Simulation summary

We ran optB88-vdW//r²SCAN+rVV10 on the reaction O-H* + HfCl4 → O-HfCl3* + HCl at a full inhibitor layer of benzenethiol (bound by PhSH + OH* → C6H5S* + H2O; 4.2 per nm²) on amorphous HfO2 with 6.7 OH per nm² (1.19 nm² cell) (remark: not checked against measurements; from a constrained structure, not a true saddle; one patch of a glass that a learned potential made; other bonds change too) and found that its transition-state energy referenced to the reactants at infinite separation is 1.28 eV, its activation barrier relative to the adsorbed state is 1.83 eV and its change in transition-state energy due to the inhibitor (inhibited − uninhibited, most favorable site on each) is 2.77 eV.

We ran r²SCAN+rVV10 on the reaction Si-O + HF → Si-F + H-O of one molecule with one Si-O bond in amorphous SiO2 of ordinary density, built by bond switching (lowest found in a search over such bonds) (remark: barely checked against measurements; the glass is a bond-switching model; probably about 0.2 eV too low, to judge by coupled cluster on molecules; the attacked bond doesn't fully break) and found that its TS energy (relative to the isolated molecule and bare glass) is 0.11 eV.

When the reaction Hf(NMe2)4 → HfC8H24N4* (in which the surface's N-Si bond parts; Hf(NMe2)4 = tetrakis(dimethylamido)hafnium) on amorphous Si$_{3}$N$_{4}$ film surface with NH$_{2}$ and NH site densities of 4.3 and 4.3 nm⁻², respectively (simulation cell cross-section 1.16 nm²) is calculated with ωB97M-V//r²SCAN+rVV10 (remark: r2SCAN+rVV10 missed its lab check on barriers; its edge-sharing tetrahedra may be unusually reactive; one patch of a glass that a learned potential made; the slab has a lower form), the transition-state energy referenced to the reactants at infinite separation is -0.07 eV.

We ran rev-vdW-DF2//r²SCAN+rVV10 on the reaction Mo(CO)6 → Mo(CO)5* + CO* at a full inhibitor layer of butylphosphonic acid (bound by BuPO3H2 → PC4H10O3* + ½ H2; 5.4 per nm²), less one molecule per cell, on clean W(110) surface (simulation cell cross-section 1.48 nm²) (remark: not checked against measurements; a higher saddle may lie on the way; from a constrained structure, not a true saddle; the inhibitors move aside, over an unknown barrier; the reference layer relaxed to a lower form) and found that its transition-state energy referenced to the reactants at infinite separation is 2.43 eV, its activation barrier relative to the adsorbed state is 2.87 eV and its change in transition-state energy due to the inhibitor (inhibited − uninhibited, most favorable site on each) is 7.27 eV.

We ran rev-vdW-DF2//r²SCAN+rVV10 on the reaction Mo(CO)6 → Mo(CO)5* + CO* at a full inhibitor layer of hexafluoroacetylacetone (enol) (bound by Hhfac → C5HO2F6* + ½ H2; 2.6 per nm²) on clean Mo(110) surface (simulation cell cross-section 1.54 nm²) (remark: not checked against measurements; the inhibitors move aside, over an unknown barrier; the top may be a constrained point on the way into the layer) and found that its transition-state energy referenced to the reactants at infinite separation is 3.72 eV and its change in transition-state energy due to the inhibitor (inhibited − uninhibited, most favorable site on each) is 8.35 eV.

We ran optB88-vdW//r²SCAN+rVV10 on the reaction [C4H4S]* + Ru(tmm)(CO)3 → [C4H4S]Ru(tmm)(CO)2* + CO (Ru(tmm)(CO)3 = tricarbonyl(trimethylenemethane)ruthenium) at a full inhibitor layer of thiophene (bound by thiophene → C4H4S*; 2.5 per nm²), less one molecule per cell, on bare Ru(0001) (1.57 nm² cell) (remark: not checked against measurements; the top may be a constrained point on the way into the layer) and found that its transition-state energy referenced to the reactants at infinite separation is -0.40 eV.

When the reaction O-H* + MoO2Br2 → O-MoO2Br* + HBr at a full inhibitor layer of acetylacetone (enol) (bound by Hacac + OH* → C5H7O2* + H2O; 3.6 per nm²), less one molecule per cell, on a-Al$_{2}$O$_{3}$ with an OH site density of 7.2 sites/nm² (simulation cell cross-section 1.11 nm²) is calculated with ωB97M-V//r²SCAN+rVV10 (remark: not checked against measurements; an unconfirmed saddle; one patch of a glass that a learned potential made; the slab has a lower form), the transition-state energy referenced to the reactants at infinite separation is -0.73 eV, the activation barrier relative to the adsorbed state is 0.52 eV and the change in transition-state energy due to the inhibitor (inhibited − uninhibited, most favorable site on each) is 0.20 eV.

We ran r²SCAN+rVV10 on the reaction O-H* + MoO2Cl2 → O-MoO2Cl* + HCl on TiN(111) capped by 1 ML O in the next-layer N positions, with one in three O bearing H (simulation cell cross-section 0.93 nm²) (remark: this method missed its lab check on barriers; the path was followed in a higher electronic state) and found that its transition-state energy referenced to the reactants at infinite separation is -0.33 eV.